DFT results

## Janus SnSSe (P3m1), sheet, 3 layers
r²SCAN+D3(BJ) results
⟨d_NN⟩: 2.627 Å
thickness excluding van der Waals radii: 15.25 Å
average layer-to-layer distance: 6.105 Å

## magnesium ruthenium arsenide (MgRuAs) (P6̄2m, no. 189), (101̄0) facet, 11.6 Å slab
r2SCAN results
⟨d_NN⟩: 2.543 Å
slab thickness d between the centres of the outermost atoms: 10.30 Å
shortest interatomic distance: 2.420 Å

## intermetallic Ti₃In (110) surface (Fm3̄m, no. 225), 4.6 Å slab
PBEsol results
⟨d_NN⟩: 2.716 Å

## B11 TiAu (P4/nmm), (100) surface, 9.9 Å film
r2SCAN results
⟨d_NN⟩: 2.668 Å
slab thickness d between the centres of the outermost atoms: 8.317 Å
shortest interatomic distance: 2.643 Å

## Sc₄SiPS₂ (100) surface (I4̄m2, no. 119), 13.1 Å slab
r2SCAN results
⟨d_NN⟩: 2.593 Å
slab thickness d between the centres of the outermost atoms: 10.97 Å
shortest interatomic distance: 2.514 Å

## scandium aluminum chloride (ScAlCl₆) (R3, no. 146), 2D form, number of layers: 2
r²SCAN+D3(BJ) results
⟨d_NN⟩: 2.347 Å
thickness excluding van der Waals radii: 8.590 Å
average layer-to-layer distance: 5.865 Å

## strontium lead selenide (Sr₄PbSe₅) (I4/m, no. 87), (100) facet, 19.6 Å slab
HSE06 results
⟨d_NN⟩: 3.047 Å
slab thickness d between the centres of the outermost atoms: 18.88 Å
shortest interatomic distance: 2.885 Å

## vanadium aluminum nitride (V₂AlN) (R3̄m, no. 166), (112̄0) facet, 4.3 Å slab
r2SCAN results
⟨d_NN⟩: 2.094 Å
slab thickness d between the centres of the outermost atoms: 2.934 Å
shortest interatomic distance: 1.869 Å

## chromium titanium hafnium nitride (CrTiHfN₃) (P3m1, no. 156), (112̄0) facet, 6.1 Å slab
PBEsol results
remark: not the ground state
⟨d_NN⟩: 1.992 Å
slab thickness d between the centres of the outermost atoms: 4.634 Å
shortest interatomic distance: 1.922 Å

## MoTlOI₄ (C2, no. 5), 2D form, thickness 1 layer
r²SCAN+rVV10 results
remark: not the ground state
⟨d_NN⟩: 2.561 Å
thickness excluding van der Waals radii: 3.884 Å
a: 4.008 Å
b lattice parameter: 8.174 Å

## intermetallic RuNi₄Al₅ (110) surface (P4/mmm, no. 123), 8.2 Å slab
r2SCAN results
⟨d_NN⟩: 2.441 Å
slab thickness d between the centres of the outermost atoms: 6.379 Å
shortest interatomic distance: 2.366 Å

## Cd3Zn2Se2Te3 (Imm2), (100) surface, 8.7 Å film
HSE06 results
⟨d_NN⟩: 2.609 Å
slab thickness d between the centres of the outermost atoms: 7.635 Å
shortest interatomic distance: 2.418 Å

## intermetallic ZrIrNiAl (110) surface (F4̄3m, no. 216), 4.4 Å slab
r2SCAN results
⟨d_NN⟩: 2.541 Å
slab thickness d between the centres of the outermost atoms: 2.496 Å
shortest interatomic distance: 2.518 Å

## intermetallic YNi₂Ga (101̄0) surface (P6₃/mmc, no. 194), 10.6 Å slab
r2SCAN results
⟨d_NN⟩: 2.477 Å
slab thickness d between the centres of the outermost atoms: 9.033 Å
shortest interatomic distance: 2.395 Å

## intermetallic Y₈ZnAl₂ (010) surface (C2/m, no. 12), 7.6 Å slab
r2SCAN results
⟨d_NN⟩: 3.039 Å
slab thickness d between the centres of the outermost atoms: 5.460 Å
shortest interatomic distance: 2.892 Å

## CsRbAuP (Ama2), (010) surface, 7.6 Å film
r2SCAN results
⟨d_NN⟩: 2.855 Å
slab thickness d between the centres of the outermost atoms: 7.995 Å
shortest interatomic distance: 2.354 Å

## Al₂GaPAs₂ (010) surface (Imm2, no. 44), 17.8 Å slab
r2SCAN results
⟨d_NN⟩: 2.392 Å
slab thickness d between the centres of the outermost atoms: 16.32 Å
shortest interatomic distance: 2.337 Å

## zirconium tin sulfide (ZrSnS₄) (Cm, no. 8), 2D form, number of layers: 2
HSE06+D3 results
⟨d_NN⟩: 2.545 Å
thickness excluding van der Waals radii: 9.059 Å
average layer-to-layer distance: 6.149 Å

## CaVAs₂O₈ (100) surface (C2/m, no. 12), 4.0 Å slab
PBEsol results
⟨d_NN⟩: 1.780 Å
slab thickness d between the centres of the outermost atoms: 3.078 Å
shortest interatomic distance: 1.671 Å

## intermetallic YbAuIn (101̄0) surface (P6̄2m, no. 189), 6.7 Å slab
r2SCAN results
⟨d_NN⟩: 2.901 Å
slab thickness d between the centres of the outermost atoms: 5.144 Å
shortest interatomic distance: 2.837 Å

## intermetallic Pd₆AuZn₂ (001) surface (Fmmm, no. 69), 12.0 Å slab
r2SCAN results
⟨d_NN⟩: 2.654 Å
slab thickness d between the centres of the outermost atoms: 10.33 Å
shortest interatomic distance: 2.645 Å

## intermetallic Cu₇Al (112̄0) surface (R3̄m, no. 166), 6.4 Å slab
r2SCAN results
⟨d_NN⟩: 2.448 Å
slab thickness d between the centres of the outermost atoms: 5.723 Å
shortest interatomic distance: 2.411 Å

## Sc₄AsTe₄ (010) surface (C2/m, no. 12), 4.0 Å slab
r2SCAN results
⟨d_NN⟩: 2.704 Å
slab thickness d between the centres of the outermost atoms: 3.379 Å
shortest interatomic distance: 2.557 Å

## clinocervantite (SbO₂), (001) facet, 6.5 Å slab
PBEsol results
⟨d_NN⟩: 1.955 Å
slab thickness d between the centres of the outermost atoms: 6.530 Å
shortest interatomic distance: 1.935 Å

## GaBNP (C2/m, no. 12), 2D form, number of layers: 3
r²SCAN+D3(BJ) results
⟨d_NN⟩: 1.651 Å
thickness excluding van der Waals radii: 15.45 Å
average layer-to-layer distance: 6.059 Å

## scandium indium chromium fluoride (ScInCrF₆) (C2, no. 5), (100) facet, 8.7 Å slab
HSE06 results
⟨d_NN⟩: 1.989 Å
slab thickness d between the centres of the outermost atoms: 8.202 Å
shortest interatomic distance: 1.863 Å

## orthorhombic perovskite BaHfS₃ (001) surface, 10.4 Å slab
PBEsol results
⟨d_NN⟩: 2.577 Å
slab thickness d between the centres of the outermost atoms: 9.628 Å
shortest interatomic distance: 2.337 Å

## intermetallic Ba₂ZnAl (112̄0) surface (R3m, no. 160), 4.5 Å slab
r2SCAN results
⟨d_NN⟩: 2.903 Å
slab thickness d between the centres of the outermost atoms: 2.636 Å
shortest interatomic distance: 2.474 Å

## In5Sn6 (C2/m), (100) surface, 9.1 Å film
PBEsol results
⟨d_NN⟩: 3.059 Å
slab thickness d between the centres of the outermost atoms: 8.160 Å
shortest interatomic distance: 2.961 Å

## intermetallic Pt₄NiAg (110) surface (P4/mmm, no. 123), 3.9 Å slab
PBEsol results
⟨d_NN⟩: 2.603 Å
slab thickness d between the centres of the outermost atoms: 2.064 Å
shortest interatomic distance: 2.497 Å

## V3Cr5 (P4/mmm), (110) surface, 4.0 Å film
r2SCAN results
⟨d_NN⟩: 2.276 Å
slab thickness d between the centres of the outermost atoms: 1.912 Å
shortest interatomic distance: 2.202 Å

## intermetallic Ca₂In (010) surface (Pnma, no. 62), 5.3 Å slab
PBEsol results
⟨d_NN⟩: 3.231 Å
slab thickness d between the centres of the outermost atoms: 3.582 Å
shortest interatomic distance: 3.196 Å